Simulation summary

When C on Hf's site near the interface of amorphous HfO2 on amorphous InGaZn4O7 (1.2 Å into the amorphous HfO2 from interface 1, at a site bonded to 5 O) is calculated with HSE06 (remark: one site in one model; a metastable level; includes a wider rearrangement of the stack; this method missed its lab check), the transition level above valence band of amorphous InGaZn4O7 (+1/0) is 0.96 eV, the transition level below conduction band of amorphous InGaZn4O7 (+1/0) is 1.51 eV, the transition level above valence band of amorphous HfO2 (+1/0) is 0.70 eV and the transition level below conduction band of amorphous HfO2 (+1/0) is 4.85 eV.